Formula & Space group & System & Theory & Remark & Result \\
\hline
monoclinic zirconium(IV) oxide & - & Ir$_{\mathrm{Zr}}$ defect, charge +1, spin 1, about C1 symmetry, nucleus: O with 1 Ir at 1.98 Å and 2 Zr at 2.20 to 2.22 Å, 1.98 Å from the atom with the most spin & r2SCAN on HSE06 geometries & the ground state is unsure & eQV_zz/h at the ¹⁷O nucleus -6.29 MHz; Voronoi atomic spin population ρ 0.117 electrons \\
β-gallium sesquioxide & C2/m & (Ca$_{\mathrm{Ga}}$ + C$_{\mathrm{O}}$) complex, charge 0, spin 1/2, on the O site with 3 Ga at a mean 1.91 Å and the Ga site with 6 O at a mean 2.00 Å, about C1 symmetry, nucleus: O with 3 Ga at 1.83 to 1.99 Å, 2.71 Å from the atom with the most spin & r2SCAN on HSE06 geometries & - & eQV_zz/h at the ¹⁷O nucleus 4.60 MHz; Voronoi atomic spin population ρ 0.031 electrons \\
monoclinic hafnium(IV) oxide & P2$_{1}$/c & (W$_{\mathrm{Hf}}$ + Al$_{\mathrm{Hf}}$) complex, charge 0, spin 1/2, about C1 symmetry, nucleus: O with 1 W at 1.93 Å and 2 Hf at 2.16 Å, 1.93 Å from the atom with the most spin & DD-PBE0 on HSE06 geometries & the sign means little, as η is near 1 & eQV_zz/h at the ¹⁷O nucleus -2.44 MHz \\
ordered Hf$_{0.5}$Zr$_{0.5}$O$_{2}$ & Pc & (Si$_{\mathrm{Hf}}$ + F$_{\mathrm{O}}$) complex, polar orthorhombic phase, Hf and Zr in alternate (001) planes, charge 0, spin 1/2, on the O site with 2 Hf and 1 Zr at a mean 2.11 Å, about C1 symmetry, nucleus: O with 1 Si at 1.72 Å, 2 Zr at 2.28 to 2.30 Å and 1 Hf at 2.34 Å, 1.72 Å from the atom with the most spin & r2SCAN on HSE06 geometries & this charge is never the stable one & eQV_zz/h at the ¹⁷O nucleus -2.86 MHz; Voronoi atomic spin population ρ 0.051 electrons \\
anatase titanium(IV) oxide & - & (N$_{\mathrm{O}}$ + F$_{\mathrm{O}}$) complex, charge +1, spin 1/2, about Cs symmetry, nucleus: O with 3 Ti at 1.92 to 2.00 Å, 3.05 Å from the atom with the most spin, mean of 2 alike & r2SCAN on HSE06 geometries & this charge is never the stable one & eQV_zz/h at the ¹⁷O nucleus 1.03 MHz; Voronoi atomic spin population ρ 0.015 electrons \\
α-Al2O3 & R-3c & Ca on Al's site next to Hf on Al's site, charge +1, spin 1/2, about C1 symmetry, nucleus: O with 3 Al at 1.86 to 1.94 Å, 1 O at 2.12 Å and 1 Ca at 2.13 Å, 2.12 Å from the atom with the most spin & r2SCAN on HSE06 geometries & - & eQV_zz/h at the ¹⁷O nucleus -6.00 MHz; Voronoi atomic spin population ρ 0.411 electrons \\
cubic yttrium sesquioxide & Ia$\bar{3}$ & (V$_{\mathrm{Y}}$ + V$_{\mathrm{O}}$) complex, charge 0, spin 1/2, on the Y site with 6 O at a mean 2.28 Å, about C1 symmetry, nucleus: O with 3 Y at 2.12 to 2.22 Å, 3.28 Å from the atom with the most spin & HSE06 & this charge is never the stable one; the sign means little, as η is near 1 & eQV_zz/h at the ¹⁷O nucleus -1.39 MHz; electric field gradient asymmetry parameter 0.93 \\
α-quartz SiO2 & P3221 & S on O's site next to a vacancy of O, charge -1, spin 1/2, about C1 symmetry, nucleus: O with 2 Si at 1.58 to 1.68 Å, 3.8 Å from the atom with the most spin & r2SCAN on HSE06 geometries & a lower, rearranged state exists & eQV_zz/h at the ¹⁷O nucleus -4.95 MHz; Voronoi atomic spin population ρ 0.068 electrons \\
zircon (ZrSiO$_{4}$) & - & La$_{\mathrm{Zr}}$ defect, charge +1, spin 1, about C1 symmetry, nucleus: O with 1 Si at 1.66 Å and 2 Zr at 2.23 to 2.29 Å, 5.67 Å from the atom with the most spin & DD-PBE0 on HSE06 geometries & the defect's images may have set the spin's place; the sign means little, as η is near 1 & eQV_zz/h at the ¹⁷O nucleus -4.55 MHz \\
hexagonal lanthanum sesquioxide & P$\bar{3}$m1 & Co$_{\mathrm{La}}$ defect, charge +3, spin 5/2, about Cs symmetry, nucleus: O with 1 Co at 1.83 Å and 3 La at 2.40 to 2.44 Å, 1.83 Å from the atom with the most spin & r2SCAN on HSE06 geometries & a lower, rearranged state exists & eQV_zz/h at the ¹⁷O nucleus -3.04 MHz; Voronoi atomic spin population ρ 0.350 electrons \\
MgO & Fm-3m & Na on Mg's site next to Ti on Mg's site, charge -1, spin 1, about C2v symmetry, nucleus: O with 5 Mg at 2.03 to 2.10 Å and 1 Ti at 2.20 Å, 2.2 Å from the atom with the most spin, mean of 2 alike & r2SCAN on HSE06 geometries & - & eQV_zz/h at the ¹⁷O nucleus -0.22 MHz; Voronoi atomic spin population ρ 0.060 electrons \\